calcium molybdenum oxide (CaMoO₄) (No. 141), (101) surface plane, outermost layer Ca, subsurface 2 O
functional: r2SCAN
ESS − EV (filled surface states): 0.15 eV
directionally averaged tensile surface stress: 0.0 N/m

HLiO₄S(010) slab (No. 14), outermost layer LiO, subsurface O
functional: r2SCAN+rVV10
ESS − EV (filled surface states): 0.21 eV
unoccupied surface-state depth (Ec − Ess): 0.15 eV
directionally averaged tensile surface stress: 0.4 N/m

NiCr2S4 (C2/m), (20-1) surface, ending in S over Cr
functional: r2SCAN
ESS − EV (filled surface states): 0.15 eV
directionally averaged tensile surface stress: 1.1 N/m

KVO3 (Pbcm), (120) surface, ending in O over O and O
functional: r2SCAN
ESS − EV (filled surface states): 0.53 eV
directionally averaged tensile surface stress: 0.2 N/m

barium aluminum oxide (BaAl₄O₇) (No. 31), (010) surface plane, outermost layer 2 O, subsurface BaAl₂
functional: r2SCAN
ESS − EV (filled surface states): 1.74 eV
directionally averaged tensile surface stress: -0.2 N/m

thortveitite-type As₂Ca₂O₇(001) slab, outermost layer half a layer of Ca, subsurface 2 O
functional: r2SCAN
ESS − EV (filled surface states): 0.64 eV
directionally averaged tensile surface stress: -0.2 N/m

gittinsite (CaO₇Si₂Zr), (001) surface plane, outermost layer half a layer of O, subsurface Si
functional: r2SCAN
ESS − EV (filled surface states): 3.20 eV
directionally averaged tensile surface stress: -1.1 N/m

orthorhombic AlGdO₃(010) slab, outermost layer half a layer of GdO, subsurface O
functional: r2SCAN
ESS − EV (filled surface states): 0.41 eV
unoccupied surface-state depth (Ec − Ess): 1.21 eV
directionally averaged tensile surface stress: 0.0 N/m

GeO₆SrTe(112̄2) slab (No. 149), outermost layer O, subsurface 2 O
functional: r2SCAN
ESS − EV (filled surface states): 0.86 eV
unoccupied surface-state depth (Ec − Ess): 0.50 eV
directionally averaged tensile surface stress: 0.9 N/m

Cl₆Hg₃S₂Zr(111̄) slab (No. 14), outermost layer Hg, subsurface Cl
functional: r2SCAN+rVV10
ESS − EV (filled surface states): 0.89 eV
unoccupied surface-state depth (Ec − Ess): 0.21 eV
directionally averaged tensile surface stress: 0.0 N/m

beryllium oxide (BeO) (No. 176), (101̄1) surface plane, outermost layer BeO, subsurface BeO and BeO
functional: r2SCAN
ESS − EV (filled surface states): 0.23 eV
unoccupied surface-state depth (Ec − Ess): 0.44 eV
directionally averaged tensile surface stress: -0.9 N/m

barium palladium sulfide (BaPd₂S₄) (No. 11), (201) surface plane, outermost layer S (out of 3 S), subsurface S, 2 S (out of 3 S) and BaPd
functional: r2SCAN
ESS − EV (filled surface states): 0.50 eV
directionally averaged tensile surface stress: 0.2 N/m